With transition-state theory on ωB97M-V//r2SCAN+rVV10, we obtain for the reaction O-H* + AlMe2(OiPr) → O-AlMe2* + iPrOH (AlMe2(OiPr) = isopropoxodimethylaluminium) at a full inhibitor layer of bis(dimethylamino)dimethylsilane (bound by SiMe2(NMe2)2 + H* → SiC4H12N* + C2H7N; 2.1 per nm²) on amorphous SiO2 surface with an OH density of 4.1 nm⁻² (1.45 nm² periodic slab, gas held at 10 Pa) (remark: not checked against measurements; from a constrained structure, not a true saddle; one patch of a glass that a learned potential made; the slab has a lower form; the top may be a constrained point on the way into the layer; with estimated vibrations) an Arrhenius parameter E_a for the rate constant from the adsorbed state at 250 °C of 0.62 eV, a log10[k(250 °C)/s⁻¹] for the adsorbed precursor state reacting of 7.1, a log k_b (base 10, backward reaction, s⁻¹) at 250 °C of 6.7 and a log10 of the reactive sticking probability at 250 °C of -1.0.